Simulation summary

clean (2×2) adatom-reconstructed Si(111) surface, with rest atoms, after uptake of 19.5 F atoms/nm², reaction F(g) → F(surface), surface unit cell of 1.53 nm² by rev-vdW-DF2//r2SCAN+rVV10 (remark: r2SCAN+rVV10 missed its lab check on metals; a rebuilt layer, which a real surface needn't reach) => mean reaction energy (from zero up to this coverage) -5.34 eV